DFT results

bare Cu2O(111) surface, ordered monolayer of the amine C12H27N (R-NH2 → RNH2*, R = dodecyl); BEEF-vdW on rev-vdW-DF2 geometries (remark: not checked against measurements; a non-stoichiometric surface may be more stable; a small difference, which magnifies errors; at one density or more, not every molecule is bonded to the surface; at one density or more, includes a rearrangement of the surface); reaction energy per additional molecule as coverage goes from 3.23 to 4.84 nm⁻² (negative if favourable) -0.9 eV
clean tungsten (110) surface, ordered monolayer of the amine C8H19N (R-NH2 → RNH2*, R = octyl); BEEF-vdW on rev-vdW-DF2 geometries (remark: not checked against measurements; a small difference, which magnifies errors); reaction energy per additional molecule as coverage goes from 3.54 to 4.04 nm⁻² (negative if favourable) -0.4 eV; reaction energy per additional molecule as coverage goes from 4.04 to 4.72 nm⁻² (negative if favourable) -1.8 eV
WO3(001) (monoclinic, clean surface), ordered monolayer of the thiol C11H24S (R-SH → RS* + H*, R = undecyl, H* on a surface anion); BEEF-vdW on rev-vdW-DF2 geometries (remark: not checked against measurements; a small difference, which magnifies errors; at one density or more, protons moved, so the layer isn't quite the equation's product); reaction energy per additional molecule as coverage goes from 1.84 to 3.69 nm⁻² (negative if favourable) -1.3 eV
HfO2(001) (monoclinic, clean surface), ordered monolayer of the sulfonic acid C12H26O3S (R-SO3H → RSO3* + H*, R = dodecyl, H* on a surface anion); BEEF-vdW on rev-vdW-DF2 geometries (remark: not checked against measurements; a small difference, which magnifies errors; at one density or more, includes a rearrangement of the surface); reaction energy per additional molecule as coverage goes from 2.53 to 3.79 nm⁻² (negative if favourable) -2.4 eV
bare α-Al2O3(0001), ordered monolayer of the thiol C8H18S (R-SH → RS* + H*, R = octyl, H* on a surface anion); optB88-vdW on rev-vdW-DF2 geometries (remark: not checked against measurements; a small difference, which magnifies errors); reaction energy per additional molecule as coverage goes from 2.56 to 3.41 nm⁻² (negative if favourable) -2.0 eV; reaction energy per additional molecule as coverage goes from 3.41 to 5.11 nm⁻² (negative if favourable) -2.4 eV
bare Ag(111), ordered monolayer of the carboxylic acid C19H38O2 (R-COOH → RCOO* + ½ H2, R = octadecyl); r²SCAN+rVV10 on rev-vdW-DF2 geometries (remark: not checked against measurements; a small difference, which magnifies errors); reaction energy per additional molecule as coverage goes from 3.97 to 4.63 nm⁻² (negative if favourable) -1.8 eV; reaction energy per additional molecule as coverage goes from 4.63 to 5.56 nm⁻² (negative if favourable) -2.3 eV
bare Mo(110), inhibitor layer of p-toluidine (bound by toluidine → C7H8N* + ½ H2), 1.54 nm² cell; optB88-vdW//r²SCAN+rVV10 (remark: r2SCAN+rVV10 missed its lab check on layers' densities and losses); stepwise reaction energy per added molecule for a coverage increase from 0 to 0.7 molecules/nm² -3.10 eV; stepwise reaction energy per added molecule for a coverage increase from 0.7 to 1.3 molecules/nm² -2.75 eV; stepwise reaction energy per added molecule for a coverage increase from 1.3 to 2 molecules/nm² -1.96 eV; stepwise reaction energy per added molecule for a coverage increase from 2 to 2.6 molecules/nm² 0.51 eV
bare Ta(110), ordered monolayer of the thiol C12H26S (R-SH → RS* + ½ H2, R = dodecyl); optB88-vdW on rev-vdW-DF2 geometries (remark: not checked against measurements; a small difference, which magnifies errors); reaction energy per additional molecule as coverage goes from 3.72 to 4.35 nm⁻² (negative if favourable) -3.7 eV; reaction energy per additional molecule as coverage goes from 4.35 to 5.21 nm⁻² (negative if favourable) -3.3 eV
TiO2(101) (anatase, clean surface), ordered monolayer of the thiol C11H24S (R-SH → RS* + H*, R = undecyl, H* on a surface anion); r²SCAN+rVV10 on rev-vdW-DF2 geometries (remark: not checked against measurements; a small difference, which magnifies errors; at one density or more, protons moved, so the layer isn't quite the equation's product); reaction energy per additional molecule as coverage goes from 2.58 to 3.45 nm⁻² (negative if favourable) -1.4 eV; reaction energy per additional molecule as coverage goes from 3.45 to 5.17 nm⁻² (negative if favourable) -1.9 eV
pristine Cu(111), inhibitor layer of FC6H4NH2 (bound by FC6H4NH2 → C6H5NF* + ½ H2), 1.48 nm² surface unit cell; r²SCAN+rVV10 (remark: this method missed its lab check on layers' densities and losses); stepwise reaction energy per added molecule for a coverage increase from 0 to 0.7 molecules/nm² -0.48 eV; stepwise reaction energy per added molecule for a coverage increase from 0.7 to 1.3 molecules/nm² -0.46 eV; stepwise reaction energy per added molecule for a coverage increase from 1.3 to 2 molecules/nm² -0.42 eV; stepwise reaction energy per added molecule for a coverage increase from 2 to 2.7 molecules/nm² -0.43 eV; stepwise reaction energy per added molecule for a coverage increase from 2.7 to 3.4 molecules/nm² -0.42 eV; stepwise reaction energy per added molecule for a coverage increase from 3.4 to 4 molecules/nm² -0.39 eV
bare TiN(100), inhibitor layer of methanethiol (bound by MeSH → CH3S* + ½ H2), 1.78 nm² cell; r²SCAN+rVV10 (remark: this method missed its lab check on layers' densities and losses; its electronic state is in doubt); stepwise reaction energy per added molecule for a coverage increase from 3.9 to 5 molecules/nm² -1.18 eV; stepwise reaction energy per added molecule for a coverage increase from 5 to 5.6 molecules/nm² -1.14 eV; stepwise reaction energy per added molecule for a coverage increase from 5.6 to 6.2 molecules/nm² -0.48 eV; stepwise reaction energy per added molecule for a coverage increase from 6.2 to 6.7 molecules/nm² -0.27 eV
pristine Ru(0001), inhibitor layer of p-toluidine (bound by toluidine → C7H8N* + ½ H2), 1.57 nm² surface unit cell; rev-vdW-DF2//r²SCAN+rVV10 (remark: r2SCAN+rVV10 missed its lab check on layers' densities and losses); stepwise reaction energy per added molecule for a coverage increase from 0 to 0.6 molecules/nm² -2.58 eV; stepwise reaction energy per added molecule for a coverage increase from 0.6 to 1.3 molecules/nm² -2.44 eV; stepwise reaction energy per added molecule for a coverage increase from 1.3 to 1.9 molecules/nm² -2.36 eV; stepwise reaction energy per added molecule for a coverage increase from 1.9 to 2.5 molecules/nm² -0.12 eV
Si0.5Ge0.5(100)-(2×1), with one H on each dimer atom, inhibitor layer of aniline (bound by aniline → C6H6N* + H*, opening a bond of the surface), 1.22 nm² cell; optB88-vdW//r²SCAN+rVV10 (remark: r2SCAN+rVV10 missed its lab check on layers' densities and losses; this layer may not form); stepwise reaction energy per added molecule for a coverage increase from 0 to 0.8 molecules/nm² -0.66 eV; stepwise reaction energy per added molecule for a coverage increase from 0.8 to 1.6 molecules/nm² -0.93 eV; stepwise reaction energy per added molecule for a coverage increase from 1.6 to 2.4 molecules/nm² -0.44 eV; stepwise reaction energy per added molecule for a coverage increase from 2.4 to 3.3 molecules/nm² -0.54 eV
Ge(100)-(2×1):H with one H per dimer atom, inhibitor layer of (dimethylamino)trimethylsilane (bound by SiMe3(NMe2) + H* → SiC3H9* + C2H7N), 1.28 nm² surface unit cell; rev-vdW-DF2//r²SCAN+rVV10 (remark: r2SCAN+rVV10 missed its lab check on layers' densities and losses; this layer may not form); stepwise reaction energy per added molecule for a coverage increase from 0 to 0.8 molecules/nm² -0.12 eV; stepwise reaction energy per added molecule for a coverage increase from 0.8 to 1.6 molecules/nm² -0.17 eV; stepwise reaction energy per added molecule for a coverage increase from 1.6 to 2.3 molecules/nm² 0.20 eV
methylated a-SiO2 representing SiOCH, with surface densities of 2.8 nm⁻² for Si-CH3 and 1.4 nm⁻² for OH, inhibitor layer of pivalic acid (bound by tBuCOOH + OH* → C5H9O2* + H2O), 1.45 nm² surface unit cell; r²SCAN+rVV10 (remark: this method missed its lab check on layers' densities and losses; another form might fill its gaps; one patch of a glass that a learned potential made; the slab may have a lower form; this layer may not form); stepwise reaction energy per added molecule for a coverage increase from 0 to 0.7 molecules/nm² -0.14 eV; stepwise reaction energy per added molecule for a coverage increase from 0.7 to 1.4 molecules/nm² 0.59 eV
pristine Pt(111), inhibitor layer of (dimethylamino)trimethylsilane (bound by SiMe3(NMe2) → SiC5H14N* + ½ H2), 1.67 nm² surface unit cell; optB88-vdW//r²SCAN+rVV10 (remark: r2SCAN+rVV10 missed its lab check on layers' densities and losses); stepwise reaction energy per added molecule for a coverage increase from 0 to 0.6 molecules/nm² -1.26 eV; stepwise reaction energy per added molecule for a coverage increase from 0.6 to 1.2 molecules/nm² -1.11 eV; stepwise reaction energy per added molecule for a coverage increase from 1.2 to 1.8 molecules/nm² -1.02 eV; stepwise reaction energy per added molecule for a coverage increase from 1.8 to 2.4 molecules/nm² -0.03 eV
bare monoclinic ZrO2(-111), ordered monolayer of the phosphonic acid C18H39O3P (R-PO(OH)2 → RPO3H* + H*, R = octadecyl, H* on a surface anion); rev-vdW-DF2 (remark: not checked against measurements; a small difference, which magnifies errors; at one density or more, a proton has passed between the heads, so the equation gives their average form; at one density or more, protons moved, so the layer isn't quite the equation's product); reaction energy per additional molecule as coverage goes from 2.25 to 4.51 nm⁻² (negative if favourable) -3.1 eV
bare GaN(10-10), ordered monolayer of the thiol C18H38S (R-SH → RS* + H*, R = octadecyl, H* on a surface anion); optB88-vdW on rev-vdW-DF2 geometries (remark: not checked against measurements; a small difference, which magnifies errors); reaction energy per additional molecule as coverage goes from 2.43 to 3.04 nm⁻² (negative if favourable) -5.3 eV; reaction energy per additional molecule as coverage goes from 3.04 to 4.06 nm⁻² (negative if favourable) -5.0 eV
a-Si3N4 with 4.3 NH2/nm² and 4.3 NH/nm², inhibitor layer of iodoethane (bound by EtI + H* → C2H5* + HI), 1.16 nm² surface unit cell; ωB97M-V//r²SCAN+rVV10 (remark: r2SCAN+rVV10 missed its lab check on layers' densities and losses; one patch of a glass that a learned potential made; the full layer is unfavourable at 200 °C and 100 Pa; the slab has a lower form; this layer may not form); stepwise reaction energy per added molecule for a coverage increase from 4.3 to 5.2 molecules/nm² 0.30 eV; stepwise reaction energy per added molecule for a coverage increase from 5.2 to 6 molecules/nm² 0.65 eV
bare wurtzite ZnO(10-10), ordered monolayer of the phosphonic acid C8H19O3P (R-PO(OH)2 → RPO3H* + H*, R = octyl, H* on a surface anion); r²SCAN+rVV10 on rev-vdW-DF2 geometries (remark: not checked against measurements; a small difference, which magnifies errors; at one density or more, protons moved, so the layer isn't quite the equation's product); reaction energy per additional molecule as coverage goes from 2.39 to 2.98 nm⁻² (negative if favourable) -4.1 eV
clean cobalt (0001) surface, ordered monolayer of the phosphonic acid C11H25O3P (R-PO(OH)2 → RPO3H* + ½ H2, R = undecyl); optB88-vdW on rev-vdW-DF2 geometries (remark: not checked against measurements; a small difference, which magnifies errors); reaction energy per additional molecule as coverage goes from 3.17 to 3.81 nm⁻² (negative if favourable) -3.0 eV; reaction energy per additional molecule as coverage goes from 3.81 to 4.76 nm⁻² (negative if favourable) -3.3 eV